First-principles data

1. freestanding (111)-oriented HfO2 thin film 5 cation layers thick, cut from the ferroelectric orthorhombic Pca2_1 phase, polar axis ∥ c, double-sided H2O adsorption at 4 per 45 Å² per face: one-shot HSE06 on r2SCAN+rVV10 orbitals and geometries (remark: not checked against measurements) bulk energy difference ΔE, parent phase minus monoclinic (P21/c) phase 71.9 meV per cation
2. the reaction SiH2OC(CH3)(CHC(CH3)(O))* → acac* + SiH2* on Ir(211), acac: acetylacetonate: harmonic transition-state theory on rev-vdW-DF2 (remark: this method missed its lab check on barriers; the saddle has no imaginary mode on a rigid slab; the barrier may be too low, as DFT didn't follow the whole path) log10 of the reverse rate constant in s⁻¹ at 300 °C, per site at unit coverages 5.1
3. bare TiN(100), MoCl5 adsorbed, 1.16 nm² cell: r2SCAN+rVV10 (remark: not checked against measurements) non-dissociative adsorption energy (negative if bound) -6.57 eV
4. single gas-phase pair of neutral Hf and Pb atoms, collision: head-on, energy: CM frame, electronic state: lowest found: scalar-relativistic PBE0 (remark: not checked against measurements; lacks spin-orbit coupling, which matters here) r_min(E = 1 eV) 2.126 Å, r_min(E = 3 eV) 2.023 Å, r_min(E = 10 eV) 1.824 Å, r_min(E = 30 eV) 1.581 Å, r_min(E = 100 eV) 1.286 Å
5. reaction Ru(Me-amd)2(CO)2* + O* → Ru(CH3NC(CH3)NCH2)(Me-amd)(CO)2* + OH* on Ru(10-15), Me-amd: N,N'-dimethylacetamidinate: harmonic transition-state theory on optB88-vdW//rev-vdW-DF2 (remark: the same calculation in rev-vdW-DF2 missed its lab check on barriers) log10(kf/s⁻¹) at 200 °C, per site at unit coverages -6.0, log10(kf/s⁻¹) at 300 °C, per site at unit coverages -2.6, log10(kf/s⁻¹) at 400 °C, per site at unit coverages -0.2, log10 of the reverse rate constant in s⁻¹ at 300 °C, per site at unit coverages -3.1
6. H-covered Si(110) surface, apart from the reacting sites, reaction H2O(g) → OH* + H* (dissociative adsorption) at two top atoms that surface each other across a trough (bare Si and bare Si), surface cell area 1.25 nm²: r2SCAN+rVV10 (remark: not checked against measurements) E_ads before reaction (negative = bound) -0.18 eV, E_rxn (product vs. separated reactants) -2.87 eV
7. Ti2CN (space group I41/amd): r2SCAN ⟨q_Bader⟩ (Ti) 1.80 e, ⟨q_Bader⟩ (C) -1.86 e, ⟨q_Bader⟩ (N) -1.74 e
8. Si2ON2 (space group Cmc21), As incorporated on the N sublattice: DD-RSH-CAM (remark: the carriers may be the host's own; a charge may not be stable; the host's gap may be too wide) (3+/2+) thermodynamic transition level above the valence band edge 0.57 eV, (3+/2+) thermodynamic transition level below the conduction band edge 7.54 eV
9. amorphous Ga2O3, Ga atom (with a share of the trapped electrons; neighbours O at 1.88, 1.91 and 1.95 Å; nearest metal Ga at 2.51 Å; 3.58 Å from the defect) at interstitial H (charge -1; as a hydroxyl; nearest metals Ga at 2.4 Å, Ga at 2.6 Å, Ga at 2.7 Å, Ga at 2.8 Å and Ga at 2.9 Å): HSE06 on r2SCAN geometries (remark: such values missed their lab check; a learned potential made the glass; metals trap two of the electrons, and in HSE06 such forms are almost never as stable as charge +1; includes a lasting rearrangement of the glass; the sign means little, as η is near 1) nuclear quadrupole coupling constant C_Q of ⁷¹Ga 25.7 MHz, asymmetry parameter of the nuclear quadrupole interaction 0.99
10. gas-phase reaction SbMe2(NCO) → SbMe2 + NCO: r2SCAN-D4//PBE0-D3(BJ) (remark: not checked against measurements) DH_298 (bond dissociation enthalpy) 330.9 kJ mol⁻¹
11. gaseous ZrS2⁺, doublet, cation of: zirconium disulfide: ωB97X-D3(BJ) centre-to-ligand Zr–S distance 2.192 Å, S–Zr–S valence angle 88 deg
12. Mo(CO)6(ads) → Mo(CO)5(ads) + CO(ads) on O-covered Mo(110), initial O coverage 11.4 atoms nm⁻², 1.75 nm² surface supercell: RPBE//rev-vdW-DF2 (remark: the layer has a lower arrangement that the search missed; the layer rearranges into a higher form than its reference, and a lower one may exist) transition-state energy referenced to the vapor-phase reactant 2.24 eV, transition-state destabilization relative to the clean surface, both energies referenced to the gas (positive = less stable) 4.37 eV
13. Cu2O(100) with 5.6 bridging OH/nm² (model of native copper oxide), reaction [C2H3O2]* + Ru(tmm)(CO)3 → [C2H3O2]Ru(tmm)(CO)2* + CO (Ru(tmm)(CO)3 = tricarbonyl(trimethylenemethane)ruthenium) at a full inhibitor layer of acetic acid (bound by AcOH + OH* → C2H3O2* + H2O; 5.6 per nm²), less one molecule per cell,, 1.43 nm² surface unit cell: HSE06-D3(BJ)//r2SCAN+rVV10 (remark: not checked against measurements; an unconfirmed saddle) apparent barrier (transition state vs. separated reactants) 1.48 eV, transition-state energy relative to the adsorbed state 2.19 eV
14. polar Pca2₁ Hf0.5Zr0.5O2 with cation-site Nb and anion-site N fractions of 6.25% and 3.12% respectively, no applied stress, one SQS realization with cell contents Hf15Zr15Nb2O62N2: r2SCAN+rVV10 effective coordination number around Nb 6.2, mean bond length around Nb 2.052 Å, effective coordination number around Hf 6.8, mean bond length around Hf 2.134 Å, effective coordination number around Zr 6.7, mean bond length around Zr 2.145 Å
15. chlorine adatom on the clean RuO2 (110) surface, coverage of 0.85 × 10¹⁴ cm⁻²: r2SCAN+rVV10 (remark: the slab's magnetism is unchecked; the slab's magnetism is probably much exaggerated) total Bader charge summed over the adsorbate atoms, net of nuclear charge -0.43 e, ΔWF on adsorption 0.51 eV, modulus of the adsorbate's Hirshfeld-projected spin magnetic moment 0.15 Bohr magnetons
16. amorphous Si3N4 with 4.3 NH2 and 4.3 NH per nm², bis(ethylcyclopentadienyl)ruthenium adsorbed on a full inhibitor layer of dichlorodimethylsilane (bound by SiMe2Cl2 + H* → SiC2H6Cl* + HCl; 2.6 per nm²), 1.16 nm² cell: ωB97M-V//r2SCAN+rVV10 (remark: not checked against measurements; one patch of a glass that a learned potential made; the slab has a lower form) non-dissociative adsorption energy (negative if bound) -0.95 eV